a mean-field microkinetic model on optB88-vdW//rev-vdW-DF2 (worse than guessing on published processes) run on thermal ALD of Rh on Rh(111) from Rh(cod)Cp, then N2H4, doses: 10 Pa for 2 s then 100 Pa for 10 s, with 5 s purges, cod: 1,5-cyclooctadiene (remark: this model missed its lab check; the model has no sink for the precursor's carbon, so any that stays limits growth; self-limited growth) finished: net growth per cycle of rhodium at a deposition temperature of 400 °C = 1.4 atoms/nm²